Simulation summary

r2SCAN+rVV10 + spin-orbit coupling run on N adatom on a freestanding 1T-phase PtS2 monolayer (remark: the same atoms are lower as another defect; such values missed their lab check) finished: donor level (0/+) above Ev = -0.10 eV, donor level (0/+) below Ec = 2.11 eV, absolute (+1/0) transition level (vacuum level = 0) = -6.70 eV, acceptor level (−/0) above Ev = 1.14 eV, acceptor level (−/0) below Ec = 0.87 eV, absolute (0/-1) transition level (vacuum level = 0) = -5.46 eV
HSE06 run on Si2N2O (Cmc2_1), C–B defect pair (C_N–B_Si), charge-state-specific ground-state geometry (remark: the pair may not be bound; its two charges lie on unlike sites or axes; not checked against measurements) finished: double acceptor level (2−/−) above Ev = 4.08 eV, pressure derivative of the (-1/-2) level position above the valence-band maximum = 20 meV/GPa, pressure coefficient of EC − ε(-1/-2) = 38 meV/GPa
DD-r2SCAN run on bixbyite In2O3, vacancy–N defect pair (V_O–N_O), μ_tot(q = +3) = 0 μB, μ_tot(q = +2) = 1 μB, q = +2 in a metastable atomic configuration (remark: one charge is never the lowest (negative U); the pair isn't bound at some charges) finished: triple donor level (2+/3+) above Ev = 2.91 eV, triple donor level (2+/3+) below Ec = 0.61 eV
DD-r2SCAN run on sapphire (Al2O3), Ge–Cl defect pair (Ge_Al–Cl_O), charge-state-specific ground-state geometry (remark: not checked against measurements) finished: double acceptor level (2−/−) above Ev = 8.88 eV, pressure derivative of the (-1/-2) level position above the valence-band maximum = 32 meV/GPa, pressure coefficient of EC − ε(-1/-2) = 18 meV/GPa
HSE06 run on YAG (Y3Al5O12), K dopant on an Al site (K_Al), 16a site, CN = 6 (O), d_avg = 1.92 Å (remark: a charge may not be stable; the host's gap may be too narrow) finished: acceptor level (−/0) above Ev = 1.16 eV, acceptor level (−/0) below Ec = 5.12 eV
r2SCAN run on zinc telluride ZnTe (F-43m), Bi dopant on a Zn site (Bi_Zn), charge-state-specific ground-state geometry (remark: not checked against measurements) finished: acceptor level (−/0) above Ev = 1.50 eV, pressure derivative of the (0/-1) level position above the valence-band maximum = 14 meV/GPa, pressure coefficient of EC − ε(0/-1) = 87 meV/GPa
DD-r2SCAN run on rutile TiO2, Al dopant on a Ti site (Al_Ti), net magnetization 2 μB (q = +1), 1 μB (q = 0) (remark: depends on the cell's size; the host itself traps this carrier about as well) finished: donor level (0/+) above Ev = 0.41 eV, donor level (0/+) below Ec = 3.06 eV
r2SCAN run on an extra Mo atom in hydrogenated amorphous carbon (a-C:H) with 36% H, mean over cells' lowest sites (remark: not checked against measurements; the glass is a bond-switching model; an electronic state is unsure; inside a band) finished: donor level (0/+) above Ev = -0.22 eV
HSE06 run on free-standing 2H-WSe2 monolayer with an adsorbed Te atom (remark: depends on the cell's size; such values missed their lab check) finished: donor level (0/+) above Ev = -0.26 eV, donor level (0/+) below Ec = 2.34 eV, absolute (+1/0) transition level (vacuum level = 0) = -5.73 eV
r2SCAN with HSE06 band edges run on indium aluminum arsenide InAl3As4 (P-43m), P at an interstitial site (P_i), atomically ordered alloy (remark: a lower state may be missing) finished: transition level (−/+) above Ev = 1.22 eV, transition level (−/+) below Ec = 0.93 eV
DD-RSH-CAM run on rock-salt PbSe (Fm-3m), interstitial Ti (remark: a lower state may be missing; spin-orbit coupling matters here, and is left out; less sure for a partly filled d or f shell; this method missed its lab check) finished: triple donor level (2+/3+) above Ev = 0.49 eV, triple donor level (2+/3+) below Ec = 0.04 eV
DD-r2SCAN run on rhombohedral perovskite LaAlO3, N–N defect pair (N_O–N_O), charge-state-specific ground-state geometry (remark: not checked against measurements) finished: triple donor level (2+/3+) above Ev = 2.00 eV
HSE06 run on monoclinic HfO2 (P2_1/c), Ta–C defect pair (Ta_Hf–C_O), charge-state-specific ground-state geometry (remark: its two charges lie on unlike sites or axes; not checked against measurements) finished: transition level (−/2+) above Ev = 2.66 eV, pressure derivative of the (+2/-1) level position above the valence-band maximum = 3 meV/GPa, pressure coefficient of EC − ε(+2/-1) = -2 meV/GPa
HSE06 run on cubic Y2O3 (Ia-3), vacancy on the Y sublattice (V_Y), 6-fold O-coordinated Y site, mean distance 2.28 Å, total magnetic moment 0 μB for q = -1 and 1 μB for q = -2, metastable configuration for q = -1 (remark: one charge is never the lowest (negative U); a lower electronic state was found; one charge would lose its carrier to a band; the host itself traps this carrier about as well) finished: double acceptor level (2−/−) above Ev = -0.08 eV, double acceptor level (2−/−) below Ec = 5.74 eV
rev-vdW-DF2 run on B interstitial inside the layer of free-standing monolayer 1T-HfS2 (remark: the same atoms are lower as another defect; such values missed their lab check) finished: double donor level (+/2+) above Ev = 0.17 eV, double donor level (+/2+) below Ec = 1.05 eV, absolute (+2/+1) transition level (vacuum level = 0) = -6.35 eV
HSE06 run on wurtzite GaN (P63mc), Sc on Ga's site next to interstitial F, net spin 0 μB at charge +1 and 1 μB at charge 0 (remark: the same atoms are lower as another defect; one charge is never the lowest (negative U)) finished: donor level (0/+) above Ev = 0.68 eV, donor level (0/+) below Ec = 2.54 eV
r2SCAN+rVV10 with HSE06 band edges run on magnesium zinc selenide MgZnSe2 (P-4m2), Mo dopant on a Mg site (Mo_Mg), atomically ordered alloy (remark: less sure for a partly filled d or f shell; the host's gap may be too narrow) finished: double donor level (+/2+) above Ev = 1.20 eV, double donor level (+/2+) below Ec = 1.74 eV, transition level (−/+) above Ev = 2.30 eV, transition level (−/+) below Ec = 0.64 eV
HSE06 run on alpha-quartz GeO2 (P3121), As on O's site (remark: not converged with the cell's size; an unsure finite-size correction; the host's gap may be too narrow; not checked against measurements) finished: transition level (3+/5+) above Ev = 1.78 eV, transition level (3+/5+) below Ec = 3.80 eV
DD-RSH-CAM run on ordered inverse spinel Zn2SnO4 (P4_122), Cu at an interstitial site (Cu_i) (remark: a lower state may be missing; less sure for a partly filled d or f shell; the carriers may be the host's own; a charge may not be stable; the host's gap may be too wide; this method missed its lab check) finished: triple donor level (2+/3+) above Ev = 0.31 eV, triple donor level (2+/3+) below Ec = 4.47 eV
r2SCAN with HSE06 band edges run on tantalum nitride Ta3N5 (Cmcm), P dopant on a N site (P_N), occupying 8f with 4 Ta neighbours at an average 2.12 Å finished: transition level (2+/4+) above Ev = 1.74 eV, transition level (2+/4+) below Ec = 0.53 eV
r2SCAN+rVV10 with HSE06 band edges run on GaAlSb2 (P-4m2), Pt on Al's site, an ordered alloy (remark: spin-orbit coupling matters here, and is left out; less sure for a partly filled d or f shell; a charge may not be stable) finished: double acceptor level (2−/−) above Ev = 1.02 eV, double acceptor level (2−/−) below Ec = 0.08 eV
DD-r2SCAN run on cubic diamond (C), H–Si defect pair (H_i–Si_C), μ_tot(q = 0) = 1 μB, μ_tot(q = -1) = 0 μB, q = 0 in a metastable atomic configuration (remark: the pair isn't bound at some charges) finished: acceptor level (−/0) above Ev = 3.45 eV, acceptor level (−/0) below Ec = 2.14 eV
DD-RSH-CAM run on BiSbTe3 (P2/m), Ti dopant on a Bi site (Ti_Bi), atomically ordered alloy (remark: an unsure finite-size correction; spin-orbit coupling matters here, and is left out; less sure for a partly filled d or f shell; a charge may not be stable; this method missed its lab check) finished: acceptor level (−/0) above Ev = 0.44 eV, acceptor level (−/0) below Ec = 0.03 eV
HSE06 run on cubic InP (F-43m), Rh dopant on an In site (Rh_In), charge-state-specific ground-state geometry (remark: the spin is unsure) finished: donor level (0/+) above Ev = 0.48 eV, pressure derivative of the (+1/0) level position above the valence-band maximum = -3 meV/GPa, pressure coefficient of EC − ε(+1/0) = 92 meV/GPa